DFT results

ordered Hg0.5Zn0.5Se (Pmn21) was studied in r2SCAN+rVV10 (remark: without LO-TO splitting), where its highest zone-center phonon equals 220 cm-1.